{"compound": "tetragonal Ba2NSbSr", "space_group": "P4/mmm", "method": "PET-MAD-S 1.6+D3(BJ) (machine-learned potential)", "lowest ω_opt(Γ) (< 0 if imaginary) [cm^-1]": 33.38}
{"compound": "RbPt2Se3", "space_group": "R-3m", "method": "PBEsol", "lowest ω_opt(Γ) (< 0 if imaginary) [cm^-1]": 39.96, "mean phonon thermal conductivity κph at a temperature of 300 K [W/mK]": 1.968, "phonon thermal conductivity perpendicular to the c-axis at 300 K [W/mK]": 2.767, "κph ∥ c at 300 K [W/mK]": 0.372, "isotropic average of the lattice thermal conductivity tensor at 300 K in the absence of isotopic disorder [W/mK]": 2.039}
{"compound": "rhombohedral RaSSrTe", "space_group": "R3m", "system": "fixed BaSrSTe cell", "method": "PBEsol", "lowest ω_opt(Γ) (< 0 if imaginary) [cm^-1]": 74.36, "one-third of the trace of the high-frequency dielectric tensor": 5.871, "long-wavelength refractive index n∞ averaged over polarisation directions": 2.423, "linear birefringence (e-ray index minus o-ray index)": -0.007}
{"compound": "hexagonal copper aluminum sulfide", "space_group": "P6_3/mmc", "method": "r²SCAN+D4", "lowest ω_opt(Γ) (< 0 if imaginary) [cm^-1]": 22.52, "one-third of the trace of the high-frequency dielectric tensor": 6.317, "long-wavelength refractive index n∞ averaged over polarisation directions": 2.513, "experimental value": "CuAlS2 (chalcopyrite, I-42d): refractive index = 2.4"}
{"compound": "Zr2PtNiGe2", "space_group": "R3m", "method": "CAM-B3LYP", "lowest ω_opt(Γ) (< 0 if imaginary) [cm^-1]": 107.3}
{"compound": "tetragonal BeGeHgSe4", "space_group": "I-4", "method": "HSE06", "lowest ω_opt(Γ) (< 0 if imaginary) [cm^-1]": 53.25}
{"compound": "BaAg2Ga2", "space_group": "I4/mmm", "method": "SevenNet-l3i5 (machine-learned potential)", "remark": "doubtful: it relaxed to a cell whose proportions differ from the given one's by over 8%", "lowest ω_opt(Γ) (< 0 if imaginary) [cm^-1]": 41.33}
{"compound": "tetragonal dinickel boride", "space_group": "I4/mcm", "system": "uniaxial strain ∥ [001]: -2.4%", "method": "HSE06", "lowest ω_opt(Γ) (< 0 if imaginary) [cm^-1]": 143.4}